First-principles data

| Crystal | Symmetry | Method | Result |
|---|---|---|---|
| AuSb(PO4)2 | C2/m | r2SCAN shifted to the HSE06 gap | refractive index n along [010] at λ = 589 nm 1.70; principal refractive index at 589 nm (31° from a) 1.70; refractive index (589 nm, 42° from c) 1.78 |
| Cs7Au5O2 | Immm | r2SCAN shifted to the HSE06 gap | n_a(589 nm) 2.21; refractive index n along [010] at λ = 589 nm 2.22; real part of the refractive index for E ∥ c at 589 nm 2.35 |